At the PBEsol on HSE06 geometries level, a substitutional yttrium atom (YC) in cubic C [Fd-3m] (charge 0, spin 1/2, about Cs symmetry, nucleus: C with 4 C at 1.51 to 1.54 Å, 3.6 Å from the atom with the most spin, mean of 2 alike) shows an isotropic ¹³C hyperfine coupling a of 7.74 MHz, an axial ¹³C hyperfine coupling b (A∥ = a + 2b) of 1.15 MHz and a net spin on the atom (in its Voronoi cell) of 0.009 electrons.

According to HSE06, the boron–silicon complex (BC–SiC) in 4H-SiC (4H polytype, charge 0, spin 1/2, on the quasi-cubic site of C and the quasi-cubic site of C, about C1 symmetry, nucleus: C with 4 Si at 1.88 to 1.90 Å, 6.15 Å from the atom with the most spin) has an isotropic ¹³C hyperfine coupling a of 14.1 MHz, an axial ¹³C hyperfine coupling b (A∥ = a + 2b) of 4.07 MHz, a net spin on the atom (in its Voronoi cell) of 0.040 electrons, a net s spin on the atom (in its PAW sphere) of 0.003 electrons and a net p spin on the atom (in its PAW sphere) of 0.021 electrons.